Simulation summary

Compound	Space group	Case	Method	Remark	Result
Rh(acac)3/purge/O₃/purge/H₂/purge recipe for thermal ALD of Rh on Rh(211)	-	doses: 10 Pa for 2 s then 100 Pa for 10 s then 100 Pa for 10 s, with 5 s purges, acac: acetylacetonate	a mean-field microkinetic model on optB88-vdW//rev-vdW-DF2 (worse than guessing on published processes)	this model missed its lab check; every site acts as a step edge in the model; the model has no sink for the precursor's carbon, so any that stays limits growth; no sign that the precursor is stable; saturation is unsure, as dense layers rebuild the surface	highest temperature of the ALD window (scanned from 50 to 400 °C) 400 °C
reaction IrCl(CO)3* → Ir(CO)3* + Cl* on Si-terminated IrSi(011) (axes b < a < c) precovered with 3.8 N(CH3)2 per nm²	-	simulation cell of 1.57 nm² in the surface plane	RPBE//rev-vdW-DF2	it may split as it lands; the reactant is unbound in this method, so this means little	activation barrier from the adsorbed reactant 0.09 eV
ZnInGaO₄ (indium gallium zinc oxide)	R3m	Ce_Zn center, ordered structure, charge state +2, phonon-carrier scattering neglected, defect concentration 1×10²⁰ cm⁻³, directionally averaged	r2SCAN + T-matrix and Boltzmann transport	this method missed its lab check on dopants that give free carriers; the defect's scattering is probably a little low; the real, disordered material conducts heat much less well	lattice thermal conductivity at 300 K (free paths limited by boundaries to 20 nm) 4.60 W/(m K); lattice thermal conductivity at 300 K (free paths limited by boundaries to 100 nm) 6.85 W/(m K); lattice thermal conductivity at 300 K (free paths limited by boundaries to 1000 nm) 9.71 W/(m K)
ZrB₂ (zirconium diboride)	P6/mmm	Taᵢ center	PBEsol on r2SCAN geometries	not checked against measurements; may not be converged with the cell's size	solution energy (against bulk Ta) 13.31 eV
PdSi (palladium monosilicide)	Pnma	freestanding 0.84-nm-thick (100)-oriented thin film, atomic layers: 12, termination: Si on Pd (both faces), unrelaxed first interlayer spacing: 0.97 Å, temperature: 300 K, current direction: [010]	RPBE on rescaled r2SCAN geometries	not checked against measurements	ballistic conductance per width 4.85 G₀/nm; ballistic conductance per cross-sectional area 0.443 ×10¹⁵ S/m²; ratio to the bulk's ballistic conductance per area 0.912; ratio to the bulk's conductivity (at the same constant relaxation time) 0.711
ordered Hf₀.₅Zr₀.₅O₂	Pc	S_O center, polar orthorhombic phase, Hf and Zr in alternate (001) planes, charge +3, spin 1/2, on the O site with 2 Hf and 1 Zr at a mean 2.11 Å, about C1 symmetry, nucleus: Hf with 7 O at 2.06 to 2.35 Å and 1 S at 2.97 Å, 2.97 Å from the atom with the most spin	HSE06	this charge is never the stable one	net spin on the atom (in its Voronoi cell) 0.001 electrons
Al3 Ni2	P-3m1	vacancy-mediated manganese diffusion, Al-site species + V_Al pair, chemical-potential range cut off by elemental precipitation or spontaneous vacancies, stability against other compounds not imposed	r2SCAN	this method missed its lab check; an upper bound; diffusion in real samples may be far faster	activation energy of diffusion with equilibrium vacancies (Ni-rich) 2.88 eV; activation energy of diffusion with equilibrium vacancies (Al-rich) 3.94 eV
clean W(110) surface	-	one impact of a neutral 35 eV Ar atom, incident perpendicular to a 0 K slab, targeted 0.1 Å from the middle of the widest opening between the top atoms, undeflected path passing 1.57 Å from one top W atom and 1.73 Å from another, depths positive below and negative above the uppermost host atom	r2SCAN molecular dynamics	one trajectory, not a mean	depth of the projectile (at 1 fs) -3.97 Å; depth of the projectile (at 6 fs) -3.32 Å; depth of the projectile (at 11 fs) -2.67 Å; depth of the projectile (at 16.1 fs) -2.02 Å; depth of the projectile (at 21.3 fs) -1.38 Å; depth of the projectile (at 27.2 fs) -0.74 Å